Simulation summary

Task: estimate the r²SCAN result for a neutral missing Fe atom in Hf₅Fe₂Au (space group No. 140) (cell size N_atoms = 32).
Answer: density of states within about 0.4 eV of the Fermi level 0.837 states/eV per atom

Q: What does r2SCAN+rVV10 give for a neutral Ca vacancy in K3CaHP2O8 (space group C2/m) (60-atom cell)?
A: The net spin moment of the cell is 2 μB and the largest spin moment on one atom is 0.208 μB.

Q: What does LDA give for the (001) surface plane of Y₅GeTe₄ (space group No. 87) (6.0 Å slab)?
A: The work function is 3.70 eV.

Q: What does r²SCAN give for a neutral missing Al atom in Zr₃IrRhNiAl₃ (space group No. 143) (cell size N_atoms = 27)?
A: The density of states within about 0.4 eV of the Fermi level is 0.542 states/eV per atom.